Computed values

crystal & system & functional & remark & result \\
\hline
α-cristobalite SiO2(101) with 4.9 Si-CH3 per nm² & recoil ejection of Si(CH3) from the surface, single trajectory, 27.35 eV kick to the whole Si(CH$_{3}$) group along the outward normal (3 Si-O surface bonds, Si 2.42 Å below the topmost atom), 1.63 nm² cell at 0 K, fragment taken as the kicked atoms with the ligands they carried, less any lost on the way & r²SCAN molecular dynamics & - & spin moment integrated in the departing fragment's atomic spheres at 259.41 fs 0.00 Bohr magnetons; spin moment integrated in the departing fragment's atomic spheres at 302.91 fs 0.00 Bohr magnetons \\
hydroxylated monoclinic HfO2(001), with 7.6 bridging OH per nm², then modified (added HF: 5.7 per nm²) & recoil ejection of HfF from the surface, 13.02 eV kick of the HfF group as a whole away from the surface along its normal, attached through 5 Hf-O and 1 Hf-F bonds, Hf 1.93 Å below the topmost atom, 1.06 nm² cell at 0 K, one trajectory, fragment = kicked atoms with any co-departing ligands, minus dropped ones & r²SCAN molecular dynamics & may be off, as the trajectory didn't conserve energy well & spin moment integrated in the departing fragment's atomic spheres at 200.8 fs 0.00 Bohr magnetons; spin moment integrated in the departing fragment's atomic spheres at 263.8 fs 0.00 Bohr magnetons; spin moment integrated in the departing fragment's atomic spheres at 347.6 fs 0.00 Bohr magnetons; spin moment integrated in the departing fragment's atomic spheres at 435.7 fs 0.00 Bohr magnetons; spin moment integrated in the departing fragment's atomic spheres at 515.44 fs 0.00 Bohr magnetons \\
pristine W(110) after an uptake of 4.7 H atoms nm⁻² & recoil ejection of WH from the surface, 11.4 eV outward recoil normal to the surface applied to all of WH including shared ligands, one trajectory, 10 W-W, 1 W-H, 2 H-W bonds to the surface, W 1.11 Å below the highest atom, A = 0.85 nm², T = 0 K, fragment tracked as kicked atoms plus retained ligands, lost pieces excluded & r²SCAN molecular dynamics & - & spin moment integrated in the departing fragment's atomic spheres at 164.76 fs 4.36 Bohr magnetons; spin moment integrated in the departing fragment's atomic spheres at 217.18 fs 4.49 Bohr magnetons; spin moment integrated in the departing fragment's atomic spheres at 277.25 fs 4.53 Bohr magnetons \\
clean (110) face of rutile GeO$_{2}$ & recoil ejection of Ge from the surface, kick along the outward normal to the Ge atom, which has 6 Ge-O bonds to the surface and lies 1.09 Å below the highest atom, 1.07 nm² cell at 0 K, one trajectory after a recoil of 9.053 eV, the departing fragment being the kicked atoms with any ligands that hung on them, less any that have broken away & r²SCAN molecular dynamics & may be off, as the trajectory didn't conserve energy well & spin moment integrated in the departing fragment's atomic spheres at 195.11 fs 0.00 Bohr magnetons \\
initially bare Cu(111), then modified (added H: 9.1 per nm²) & recoil ejection of CuH from the surface, kick along the outward normal to the group CuH as a whole with ligands that it shared with its neighbours, which has 9 Cu-Cu, 1 Cu-H and 2 H-Cu bonds to the surface and whose Cu lies 0.93 Å below the highest atom, 0.66 nm² cell at 0 K, one trajectory after a recoil of 5.359 eV, the departing fragment being the kicked atoms with any ligands that hung on them, less any that have broken away & r²SCAN molecular dynamics & - & spin moment integrated in the departing fragment's atomic spheres at 136.15 fs 0.21 Bohr magnetons; spin moment integrated in the departing fragment's atomic spheres at 188.49 fs 0.30 Bohr magnetons \\
β-Si3N4(0001) with 6.0 NH2 and 6.0 NH per nm², then modified (NH2 replaced by Cl: 0.7 per nm²) & recoil ejection of SiCl from the surface, single trajectory, 37.37 eV kick to the whole SiCl group along the outward normal (3 Si-N surface bonds, Si 2.30 Å below the topmost atom), 1.50 nm² cell at 0 K, fragment taken as the kicked atoms with the ligands they carried, less any lost on the way & r²SCAN molecular dynamics & - & spin moment integrated in the departing fragment's atomic spheres at 5.08 fs 0.00 Bohr magnetons; spin moment integrated in the departing fragment's atomic spheres at 10.23 fs 0.00 Bohr magnetons; spin moment integrated in the departing fragment's atomic spheres at 15.46 fs 0.36 Bohr magnetons; spin moment integrated in the departing fragment's atomic spheres at 21.62 fs 0.07 Bohr magnetons; spin moment integrated in the departing fragment's atomic spheres at 26.93 fs 0.01 Bohr magnetons; spin moment integrated in the departing fragment's atomic spheres at 33.24 fs 0.02 Bohr magnetons \\
bare TiN(100) modified by O replacing N (8.4 per square nanometre) & recoil ejection of TiO3 from the surface, TiO$_{3}$ (bridging ligands included) given a 23.21 eV kick normal to and out of the surface, 2 Ti-N and 12 O-Ti bonds to the surface, Ti lying 0.36 Å below the top atom, 0.71 nm² lateral cell, 0 K, one MD run, desorbing fragment = kicked atoms with retained ligands, minus any fragments that broke loose & r²SCAN molecular dynamics & - & spin moment integrated in the departing fragment's atomic spheres at 7.99 fs 0.00 Bohr magnetons; spin moment integrated in the departing fragment's atomic spheres at 16.32 fs 0.82 Bohr magnetons; spin moment integrated in the departing fragment's atomic spheres at 24.79 fs 0.77 Bohr magnetons; spin moment integrated in the departing fragment's atomic spheres at 34.92 fs 0.65 Bohr magnetons; spin moment integrated in the departing fragment's atomic spheres at 47.18 fs 0.05 Bohr magnetons; spin moment integrated in the departing fragment's atomic spheres at 60.99 fs 0.04 Bohr magnetons \\